Calculated properties

Formula & Space group & System & Method & Remark & Result \\
\hline
rhombohedral perovskite lanthanum aluminium oxide & - & Ca$_{La}$–Ca$_{La}$ center, in its lowest form at each charge & HSE06 hybrid DFT & rough, as the host's stress is far from linear; the supercell may bias an open shell's anisotropy; a charge isn't stable at this strain; not checked against measurements & defect level E(+1/0) − E$_{v}$, hydrostatic strain with ΔV/V₀ = -1.5% -0.207 eV; defect level E(+1/0) − E$_{v}$, hydrostatic strain with ΔV/V₀ = +1.5% -0.317 eV; ε(+1/0) − E$_{VBM}$ at +2% biaxial (001) strain -0.218 eV; Fermi level above E$_{V}$ at which the stable charge state changes between +1 and 0, for the lowest-energy defect orientation at -1% strain under uniaxial stress along [100] -0.384 eV; Fermi level above E$_{V}$ at which the stable charge state changes between +1 and 0, for the lowest-energy defect orientation at +1% strain under uniaxial stress along [100] -0.288 eV \\
rutile tin(IV) oxide & P4$_{2}$/mnm & Rh$_{Sn}$, in its lowest form at each charge & HSE06 hybrid DFT & the supercell may bias an open shell's anisotropy; not checked against measurements & defect level E(+1/0) − E$_{v}$, hydrostatic strain with ΔV/V₀ = -1.5% 0.955 eV; defect level E(+1/0) − E$_{v}$, hydrostatic strain with ΔV/V₀ = +1.5% 0.928 eV; ε(+1/0) − E$_{VBM}$ at -2% biaxial (001) strain 0.978 eV; ε(+1/0) − E$_{VBM}$ at +2% biaxial (001) strain 0.948 eV; CTL (+1/0) referenced to the valence band edge at -1% strain, uniaxial loading along [100] 0.945 eV; CTL (+1/0) referenced to the valence band edge at +1% strain, uniaxial loading along [100] 0.940 eV \\
aluminium nitride & - & Sc$_{Al}$–Si$_{Al}$ center, in its lowest form at each charge & HSE06 hybrid DFT & not checked against measurements & defect level E(+1/0) − E$_{v}$, hydrostatic strain with ΔV/V₀ = -1.5% 5.154 eV; defect level E(+1/0) − E$_{v}$, hydrostatic strain with ΔV/V₀ = +1.5% 5.067 eV; ε(+1/0) − E$_{VBM}$ at -2% biaxial (001) strain 5.299 eV; ε(+1/0) − E$_{VBM}$ at +2% biaxial (001) strain 4.872 eV; Fermi level above E$_{V}$ at which the stable charge state changes between +1 and 0, for the lowest-energy defect orientation at -1% strain under uniaxial stress along [100] 5.147 eV; Fermi level above E$_{V}$ at which the stable charge state changes between +1 and 0, for the lowest-energy defect orientation at +1% strain under uniaxial stress along [100] 5.080 eV \\
aluminium arsenide & - & Si$_{Al}$–V$_{Al}$ center, in its lowest form at each charge & HSE06 hybrid DFT & not checked against measurements & defect level E(-1/-2) − E$_{v}$, hydrostatic strain with ΔV/V₀ = -1.5% 1.097 eV; defect level E(-1/-2) − E$_{v}$, hydrostatic strain with ΔV/V₀ = +1.5% 1.114 eV; E$_{v}$-referenced -1/-2 charge-state transition energy at +2% biaxial strain in the (001) plane, most favourable orientation 0.999 eV; Fermi level above E$_{V}$ at which the stable charge state changes between -1 and -2, for the lowest-energy defect orientation at -1% strain under uniaxial stress along [110] 1.068 eV; Fermi level above E$_{V}$ at which the stable charge state changes between -1 and -2, for the lowest-energy defect orientation at +1% strain under uniaxial stress along [110] 1.094 eV \\
c-diindium trioxide & - & Hf$_{In}$–Mg$_{In}$ center, in its lowest form at each charge & HSE06 hybrid DFT & the supercell may bias an open shell's anisotropy; not checked against measurements & defect level E(+1/0) − E$_{v}$, hydrostatic strain with ΔV/V₀ = -1.5% 0.379 eV; defect level E(+1/0) − E$_{v}$, hydrostatic strain with ΔV/V₀ = +1.5% 0.421 eV; E$_{v}$-referenced +1/0 charge-state transition energy at -2% biaxial strain in the (001) plane, most favourable orientation 0.438 eV; E$_{v}$-referenced +1/0 charge-state transition energy at +2% biaxial strain in the (001) plane, most favourable orientation 0.447 eV; Fermi level above E$_{V}$ at which the stable charge state changes between +1 and 0, for the lowest-energy defect orientation at -1% strain under uniaxial stress along [110] 0.409 eV; Fermi level above E$_{V}$ at which the stable charge state changes between +1 and 0, for the lowest-energy defect orientation at +1% strain under uniaxial stress along [110] 0.412 eV \\
gallium mononitride & - & Sc$_{Ga}$–V$_{Ga}$ center, in its lowest form at each charge & HSE06 hybrid DFT & not checked against measurements & defect level E(-1/-2) − E$_{v}$, hydrostatic strain with ΔV/V₀ = -1.5% 1.851 eV; defect level E(-1/-2) − E$_{v}$, hydrostatic strain with ΔV/V₀ = +1.5% 1.831 eV; ε(-1/-2) − E$_{VBM}$ at -2% biaxial (001) strain 1.834 eV; ε(-1/-2) − E$_{VBM}$ at +2% biaxial (001) strain 1.713 eV; Fermi level above E$_{V}$ at which the stable charge state changes between -1 and -2, for the lowest-energy defect orientation at -1% strain under uniaxial stress along [100] 1.794 eV; Fermi level above E$_{V}$ at which the stable charge state changes between -1 and -2, for the lowest-energy defect orientation at +1% strain under uniaxial stress along [100] 1.795 eV \\
zinc telluride & - & V$_{Te}$–V$_{Zn}$ center, in its lowest form at each charge & HSE06 hybrid DFT & not checked against measurements & defect level E(0/-2) − E$_{v}$, hydrostatic strain with ΔV/V₀ = -1.5% 1.589 eV; defect level E(0/-2) − E$_{v}$, hydrostatic strain with ΔV/V₀ = +1.5% 1.744 eV; E$_{v}$-referenced 0/-2 charge-state transition energy at -2% biaxial strain in the (001) plane, most favourable orientation 1.461 eV; E$_{v}$-referenced 0/-2 charge-state transition energy at +2% biaxial strain in the (001) plane, most favourable orientation 1.643 eV; Fermi level above E$_{V}$ at which the stable charge state changes between 0 and -2, for the lowest-energy defect orientation at -1% strain under uniaxial stress along [110] 1.575 eV; Fermi level above E$_{V}$ at which the stable charge state changes between 0 and -2, for the lowest-energy defect orientation at +1% strain under uniaxial stress along [110] 1.662 eV \\
β-Si3N4 & P63/m & Ge on Si's site next to P on Si's site, in its lowest form at each charge & HSE06 hybrid DFT & its two charges lie on unlike sites or axes; not checked against measurements & defect level E(+1/-1) − E$_{v}$, hydrostatic strain with ΔV/V₀ = -1.5% 4.022 eV; defect level E(+1/-1) − E$_{v}$, hydrostatic strain with ΔV/V₀ = +1.5% 3.903 eV; ε(+1/-1) − E$_{VBM}$ at -2% biaxial (001) strain 4.158 eV; ε(+1/-1) − E$_{VBM}$ at +2% biaxial (001) strain 3.718 eV; Fermi level above E$_{V}$ at which the stable charge state changes between +1 and -1, for the lowest-energy defect orientation at -1% strain under uniaxial stress along [100] 3.975 eV; Fermi level above E$_{V}$ at which the stable charge state changes between +1 and -1, for the lowest-energy defect orientation at +1% strain under uniaxial stress along [100] 3.920 eV \\
gallium monophosphide & - & Cr$_{Ga}$, in its lowest form at each charge & HSE06 hybrid DFT & not checked against measurements & defect level E(0/-1) − E$_{v}$, hydrostatic strain with ΔV/V₀ = -1.5% 0.957 eV; defect level E(0/-1) − E$_{v}$, hydrostatic strain with ΔV/V₀ = +1.5% 0.917 eV; E$_{v}$-referenced 0/-1 charge-state transition energy at -2% biaxial strain in the (001) plane, most favourable orientation 0.924 eV; E$_{v}$-referenced 0/-1 charge-state transition energy at +2% biaxial strain in the (001) plane, most favourable orientation 0.723 eV; Fermi level above E$_{V}$ at which the stable charge state changes between 0 and -1, for the lowest-energy defect orientation at -1% strain under uniaxial stress along [110] 0.880 eV; Fermi level above E$_{V}$ at which the stable charge state changes between 0 and -1, for the lowest-energy defect orientation at +1% strain under uniaxial stress along [110] 0.919 eV \\
alpha-aluminum(III) oxide & - & Au$_{i}$, in its lowest form at each charge & HSE06 hybrid DFT & a doubtful state; not checked against measurements & defect level E(+1/-1) − E$_{v}$, hydrostatic strain with ΔV/V₀ = -1.5% 5.793 eV; defect level E(+1/-1) − E$_{v}$, hydrostatic strain with ΔV/V₀ = +1.5% 5.737 eV; ε(+1/-1) − E$_{VBM}$ at -2% biaxial (001) strain 5.826 eV; ε(+1/-1) − E$_{VBM}$ at +2% biaxial (001) strain 5.392 eV; Fermi level above E$_{V}$ at which the stable charge state changes between +1 and -1, for the lowest-energy defect orientation at -1% strain under uniaxial stress along [100] 5.758 eV; Fermi level above E$_{V}$ at which the stable charge state changes between +1 and -1, for the lowest-energy defect orientation at +1% strain under uniaxial stress along [100] 5.677 eV \\
hexagonal lanthanum sesquioxide & P-3m1 & F$_{O}$–Sr$_{La}$ center, in its lowest form at each charge & HSE06 hybrid DFT & the pair may not be bound; its two charges lie on unlike sites or axes; not checked against measurements & defect level E(0/-2) − E$_{v}$, hydrostatic strain with ΔV/V₀ = -1.5% 5.183 eV; defect level E(0/-2) − E$_{v}$, hydrostatic strain with ΔV/V₀ = +1.5% 5.146 eV; ε(0/-2) − E$_{VBM}$ at -2% biaxial (001) strain 5.177 eV; ε(0/-2) − E$_{VBM}$ at +2% biaxial (001) strain 5.029 eV; Fermi level above E$_{V}$ at which the stable charge state changes between 0 and -2, for the lowest-energy defect orientation at -1% strain under uniaxial stress along [100] 5.138 eV; Fermi level above E$_{V}$ at which the stable charge state changes between 0 and -2, for the lowest-energy defect orientation at +1% strain under uniaxial stress along [100] 5.148 eV \\